DFT results

HfScZn2 (space group #225) by LDA (VWN) → density of states within about 0.2 eV of the Fermi level 0.939 states/eV per atom, mean Fermi velocity 2.482 10⁵ m/s
L12 Ir3Ti, molybdenum atom occupying a titanium lattice site, 1 out of 8 by PET-MAD-S 1.6 (machine-learned potential) → substitution energy 1.59 eV
CaTaNO2 (space group I4/mcm) by HSE06 → calculated band gap 2.32 eV [expt.: CaTaNO2 (perovskite, Pnma): band gap = 2.4 eV]
Pt3Rh (space group #221) by v2-sregTM → density of states within about 0.2 eV of the Fermi level 1.762 states/eV per atom, mean Fermi velocity 3.433 10⁵ m/s
Mg14CuAl (space group P-6m2), neutral Mg vacancy (next to 12 Mg), 48-atom cell by PBEsol → density of states within about 0.4 eV of the Fermi level 0.368 states/eV per atom
AlCuSeTe (space group #9), (0 1 0) surface plane, 16.3 Å thick film by HSE06 → surface energy 0.38 J/m²
CaGa2Ni2 (space group #139) by MACE-MPA-0 (machine-learned potential) → elastic constant C44 39.60 GPa, Poisson's ratio (Hill average) 0.331, longitudinal speed of sound in a polycrystal 4.378 km/s, transverse speed of sound in a polycrystal 2.203 km/s, elastic Debye temperature 285.4 K
Al3Ga2In3P8 (space group #6), neutral phosphorus self-interstitial, supercell of 32 atoms by BEEF-vdW (remark: doubtful) → net spin moment of the cell 1 μB, largest spin moment on one atom 0.166 μB
Rh4Sb3Sr2Y (space group #115), neutral strontium self-interstitial, 30-atom host supercell, chemical potentials taken from the elemental phases by HSE06 (remark: doubtful: it includes the strain energy of another functional's geometry) → formation energy 3.14 eV
Br4CsCu2Li (space group #23), neutral vacant copper site, 32-atom host supercell, chemical potentials taken from the elemental phases by HSE06 (remark: doubtful: it includes the strain energy of another functional's geometry) → formation energy 0.65 eV
Hf2ZrCoCu2Al3 (space group Amm2), (110) surface, 7.5 Å film by r²SCAN → work function 3.94 eV
Y3Pd2 (space group P4/mbm) by SevenNet-l3i5 (machine-learned potential) → volume 24.4 Å³ per atom
HfSe6Sn2 (space group #148), tellurium atom occupying a selenium lattice site, 1 out of 24 by r2SCAN+rVV10 → substitution energy 0.60 eV
AlLiO6Si2 (space group #21), germanium atom occupying an aluminum lattice site, 1 out of 4 by MACE-MPA-0 (machine-learned potential) → substitution energy 5.19 eV
Co3Hf2Mn (space group #166), iridium atom occupying a cobalt lattice site, 1 out of 12 by r²SCAN → substitution energy -1.17 eV
Ge4Ni5Pd3 (space group #6) by HSE06 → density of states within about 0.4 eV of the Fermi level 0.335 states/eV per atom